Calculated properties

When an H atom (neighbours Ga at 1.57 Å (which has 3 O); nearest O at 2.75 and 2.95 Å) at an O vacancy holding two H (charge +2; as one H on metal and a hydroxyl; the missing O was bonded to 1 Ga and 2 Zn; nearest metals Ga at 1.8 Å, Zn at 2.5 Å, Zn at 2.8 Å, In at 3.1 Å and Ga at 3.7 Å) in low-density a-InGaZnO$_{4}$ model with ρ = 4.75 g·cm⁻³ is calculated with r2SCAN (remark: such values missed their lab check, which had only other elements; a learned potential made the glass), the nuclear quadrupole coupling constant C_Q of ²H is 0.072 MHz and the quadrupolar asymmetry parameter η$_{Q}$ is 0.02.